crystal, symmetry, method, plasma frequency [eV], rms Fermi velocity [×10⁵ m/s], resistivity times mean free path [×10⁻¹⁶ Ω m²], lowest plasma frequency [eV], highest plasma frequency [eV], resistivity times mean free path along best axis [×10⁻¹⁶ Ω m²]
YbGa₅, #139, r2SCAN, 4.53, 6.97, 18.1, 2.51, 5.25, 14.0
Ti2Ta4C3As3, C2/c, r2SCAN, 3.69, 5.75, 21.4, 3.60, 3.86, 20.1
Co3Pt13, Amm2, r2SCAN, 4.66, 3.57, 10.2, 4.12, 5.22, 7.90
TiNbCu₄, #71, r2SCAN, 4.45, 4.95, 13.3, 3.43, 5.97, 8.47
Y₅ScRh₆, #65, r2SCAN, 4.43, 5.83, 15.8, 4.21, 4.56, 15.1
NiPdAl, #129, r2SCAN, 5.08, 5.36, 10.7, 4.73, 5.24, 10.2
Nb₅Ir₄Zn, #123, r2SCAN, 6.09, 5.33, 7.52, 4.27, 6.82, 6.03
Ca2MgAu3Ga4, P-4m2, r2SCAN, 5.92, 7.89, 11.3, 5.36, 6.18, 10.1
Hf3MoC4, R-3m, r2SCAN, 2.82, 4.06, 28.8, 2.81, 2.85, 27.3
CrTeSe, #156, r2SCAN+rVV10, 3.96, 5.74, 18.7, 2.61, 4.49, 14.7
Mg2Ir5B2As, P4/mbm, r2SCAN, 4.15, 5.58, 17.5, 2.96, 5.85, 9.20
Sc5Ir4Ga, P4/mmm, r2SCAN, 3.38, 5.18, 24.4, 3.18, 3.77, 23.1